compound; system; theory; remark; result
β-ZrF₄(100) bearing one additional ZrF₄ unit; reaction Zr(CH3)3* + F* + CH4(g) → Zr(CH3)4* + HF(g) at the added Zr atom (originally bonded to 6 F), surface area of 1.54 nm² per cell; RPBE//r2SCAN+rVV10; not checked against measurements; ligand uptake energy (negative = exothermic) 2.75 eV
amorphous 3:1:2 indium-gallium-zinc oxide; Ga atom (bonded to 5 O at 1.80 to 1.99 Å), non-defective cell, melt-quench realization 6; r2SCAN meta-GGA; "such values missed their lab check; a learned potential made the glass"; "NQCC C_Q for Ga-71 -6.5 MHz; asymmetry ηQ of the quadrupole coupling tensor 0.72"
reaction SiI2* → SiI* + I* on Si-terminated ZrSi2(021) (axes c < a < b); -; RPBE//rev-vdW-DF2; -; "transition-state energy relative to the adsorbed reactant 0.15 eV; transition-state energy referenced to the vapour-phase reactant -1.45 eV"
the gas-phase ion-pair formation e⁻ + tBuF → tBu⁺ + F⁻ + e⁻; parent molecule: tert-butyl fluoride; CCSD(T)//ωB97X-D3(BJ); not checked against measurements; minimum energy thermochemically required for the reaction at 0 K 8.44 eV
single gas-phase pair of neutral Cr and Ba atoms; classical trajectories on the repulsive branch of the lowest potential curve found, at the stated c.m. energy; scalar-relativistic r2SCAN; not checked against measurements; "momentum-transport cross section for collisions at 100 eV 4.44 Å²; momentum-transport cross section for collisions at 300 eV 2.78 Å²; momentum-transport cross section for collisions at 1000 eV 1.49 Å²; momentum-transport cross section for collisions at 3000 eV 0.783 Å²"
amorphous SiO₂ surface bearing 4.1 OH groups per nm²; "tetrakis(dimethylamido)hafnium adsorbed on a full inhibitor layer of trimethoxy(propyl)silane (bound by Si(nPr)(OMe)3 + H* → SiC5H13O2* + CH4O; 2.8 per nm²), A = 1.45 nm² per cell"; transition-state theory on rev-vdW-DF2//r2SCAN+rVV10; "not checked against measurements; one patch of a glass that a learned potential made; the slab has a lower form; with estimated vibrations"; 150 °C rate constant for desorption as the intact molecule, as log10(k/s⁻¹) 12.9
product complex for the gas-phase ligand-exchange reaction TiF₄ + Al(CH₃)₃ → Ti(CH₃)F₃ + Al(CH₃)₂F; singlet state; ωB97X-D3(BJ); -; "Ti–F distance (bond broken in the reaction) 2.03 angstrom; Mayer bond order of the Ti–F bond broken in the reaction 0.39; Al–C distance (bond broken in the reaction) 3.97 angstrom; Mayer bond order of the Al–C bond broken in the reaction 0.00; Ti-C internuclear distance for the bond formed in going from reactants to products 2.02 angstrom; Mayer bond order of the Ti–C bond formed in the reaction 1.21"
single gas-phase pair of neutral Sn and Pb atoms; b = 0 trajectory on the lowest electronic state found, as a function of relative translational energy; scalar-relativistic ωB97M-V; "not checked against measurements; lacks spin-orbit coupling, which matters here"; "r_min at 1 eV 2.133 angstrom; r_min at 3 eV 2.017 angstrom; r_min at 10 eV 1.803 angstrom; r_min at 30 eV 1.563 angstrom; r_min at 100 eV 1.286 angstrom"